ScRhZn3Cd in No. 160 / HSE06 (remark: doubtful: the cell and its end members may not have kept one structure) / ΔE_mix vs. F-43m ScRhZn4 and F-43m ScRhCd4: 35.46 meV atom⁻¹
ScRhZn2Cd2 in No. 44 / PET-OMAD-S (machine-learned potential) (remark: doubtful: the cell and its end members may not have kept one structure) / ΔE_mix vs. F-43m ScRhZn4 and F-43m ScRhCd4: 38.49 meV atom⁻¹
ScRhZnCd3 in No. 160 / WC (remark: doubtful: it includes the strain energy of another functional's geometry) / ΔE_mix vs. F-43m ScRhZn4 and F-43m ScRhCd4: 30.67 meV atom⁻¹